When tetragonal CaCuAl (I4/mmm, no. 139) is calculated with SCAN (remark: doubtful: it includes the strain energy of another functional's geometry), the relative energy E_rel (reference: P-62m structure) is -23.01 meV per atom.

When trigonal CoNiCuSn2 (P3m1, no. 156) is calculated with OFR2, the average volume per atom is 15.4 A^3/atom.

We ran r2SCAN on moganite (silicon dioxide) (C2/c, no. 15) and found that its E_f is -3.02 eV/atom. As measured, SiO2 (phase not stated) has a formation enthalpy of -217.7 kcal/mol (298 K, crystalline).

We ran rMGGAC on Li2AlBS4 (I-4) and found that its electron effective mass m* is 0.44 m_0.